First-principles data

Calculations on a surface Ru atom (bonded to O and 9 Ru, and to 2 C and Cr of the adsorbate; 0.9 Å below the adsorbate-free surface's top heavy atom) beside reacted Cr(CO)6 (split into C5CrO5 (on Ru) and CO (on Ru)) on Ru(0001), with a quarter layer of O in hcp hollows (2×2) (coverage 0.99 per nm²) with r²SCAN ΔSCF on r²SCAN+rVV10 geometries (remark: its lab check passed, but had no case like this; other products may be lower) yield a BE(Ru 3d5/2) relative to the Fermi edge with single-line experimental calibration of 280.17 eV, a ΔBE(Ru 3d5/2) vs. the substrate peak of 0.17 eV, a Ru 3d5/2 CLS in the initial-state approximation, relative to the substrate peak of 0.17 eV and a final-state relaxation term in BE(Ru 3d5/2) − BE(substrate Ru 3d5/2) of 0.00 eV. Calculations on a surface Ru atom (bonded to 6 Al and 4 Ru, and to 2 Cl of the adsorbate; 0.2 Å above the adsorbate-free surface's top heavy atom) beside reacted InCl3 (split into ClIn (on Ru) and 2 × Cl (on Al and Ru)) on bare RuAl(110) (coverage 1.00 per nm²) with RPBE ΔSCF on r²SCAN+rVV10 geometries (remark: its lab check passed, but had no case like this; its calibration, in a metal, may not carry over; other products may be lower) yield a BE(Ru 3d5/2) relative to the Fermi edge with single-line experimental calibration of 278.89 eV.